Computed values

compound  space group  functional  volume [Å³ per atom]
PtPbF6  R-3  LDA  14.4